Simulation summary

crystal  space group  system  functional  remark  E_f [eV per atom]
Nb₃Ru  #63  -  MS-B86bl  doubtful: it includes the strain energy of another functional's geometry  -0.23
MgY₂  #63  -  r2SCAN  -  -0.09
Mg4HgSeTe4  I-4  -  PBEsol+D3  -  -0.73
Al₂InSb₃  #9  -  HSE06  -  -0.27
AsBaO₆Sb  #149  -  HSE06  -  -1.85
MoS₄Ti  #8  -  rev-vdW-DF2  -  -1.15
Nb₅PtRu₆  #71  -  OFR2  doubtful: it includes the strain energy of another functional's geometry  -0.27
Cu₂La  #141  -  HSE06  doubtful: it includes the strain energy of another functional's geometry  -0.19
Bi₃Ga₄P  #215  -  HSE06  doubtful: it includes the strain energy of another functional's geometry  -0.08
N₂Zr₃  #71  -  PBEsol  -  -1.61
ordered Zr₀.₂₅Ti₀.₇₅Se₂  #166  -  r²SCAN-L  doubtful: it includes the strain energy of another functional's geometry  -1.29
Hf₂S₃TaTe₃  #8  -  PET-OMat-S (machine-learned potential)  doubtful: it includes the strain energy of another functional's geometry  -1.01
RuW3Ni2Cu2Al8  Fmmm  -  PET-OMat-S (machine-learned potential)  -  -0.22
Ge₂TiZr₂  #127  -  r2SCAN  -  -0.85
Sn₂Te₅  #12  -  PBEsol  -  -0.09
Pd3NiGa4  R3  -  PBEsol  -  -0.61
La3Pt2Si4  C2/m  -  OFR2  doubtful: it includes the strain energy of another functional's geometry  -1.09
ordered CdS₀.₂Te₀.₆Se₀.₂  #6  -  r2SCAN  -  -0.61
ScInZnN  Cmcm  -  PBEsol  -  -0.68
ordered CuTe₀.₅Se₁.₅  #9  -  WC  doubtful: it includes the strain energy of another functional's geometry  0.05
ordered Ba₀.₅Sr₀.₅AgAs₀.₅Sb₀.₅  #44  -  r2SCAN  -  -0.90
AgCa₅  #123  -  HSE06  doubtful: it includes the strain energy of another functional's geometry  -0.08
ordered YAgZr₀.₅Ti₀.₅S₄  #12  -  PET-OMat-S (machine-learned potential)  -  -1.38
CaRuO3  Pnma  -  PBEsol  -  -1.94
CsTlZn2Sb2  P-3m1  -  r2SCAN  -  -0.29
Au₂GaLaZn  #119  -  PET-OMat-S (machine-learned potential)  doubtful: it relaxed to a cell whose proportions differ from the given one's by over 8%  -0.63
CN₄Ti₅  #139  -  LDA  doubtful: it includes the strain energy of another functional's geometry  -2.13
Au₄InPd₂Sn₇  #1  -  PBEsol  -  -0.29
Al₂CaPtZn  #107  -  SevenNet-l3i5 (machine-learned potential)  -  -0.71
Ag₂GeSTe₂  #36  -  LDA  doubtful: it includes the strain energy of another functional's geometry  -0.04
Ba₂Se₃  #36  -  PBEsol  -  -1.61
Hf2S3Te  Pm  sheet, 1 layer  LDA  doubtful: it includes the strain energy of another functional's geometry  -1.42